Simulation summary

crystal; case; functional; remark; Rh 3d5/2 core-level binding energy relative to E_F (calibrated against one experimental peak) [eV]; Rh 3d5/2 binding energy shift relative to the substrate peak [eV]; Rh 3d5/2 BE shift from the substrate line (initial-state part only) [eV]; final-state contribution to the Rh 3d5/2 core-level shift relative to the substrate peak [eV]
bare Rh(111); "surface Rh atom (bonded to H and 9 Rh; level with the adsorbate-free surface's top heavy atom; one of 6 alike) beside reacted SiH3(NMe2) (split into C2H6NSi (on Rh) and 3 × H (on Rh)), coverage 1.01 per nm²"; r²SCAN ΔSCF on r²SCAN+rVV10 geometries; "its lab check passed, but had no case like this; other products may be lower"; 306.83; -0.39; -0.44; 0.05